First-principles data

intermetallic Y2PtTl (P4/mmm) was studied in r²SCAN, where its mean atomic volume equals 24.2 Å^3/atom.
Within r²SCAN, intermetallic Li2EuSn (Fm-3m) is found to have a max. atomic moment of 6.86 μ_B, a μ0M of 0.94 T, a magnitude of the spin polarization at the Fermi level of 84 % and an energy change from FM to the most stable non-FM ordering of 2.5 meV per magnetic atom.
barium ytterbium nickel oxide (BaYb2NiO5) (Immm) was studied in r²SCAN+U, where its spin polarisation of the current along its most favourable direction equals 0.0 %, its largest altermagnetic splitting between spin-up and spin-down bands equals 0.00 eV and its average altermagnetic spin splitting equals 0.000 eV.
Within GGA-PBE, yttrium nickel telluride (YNiTe) (P4/nmm) is found to have a heat of formation of -0.73 eV per atom.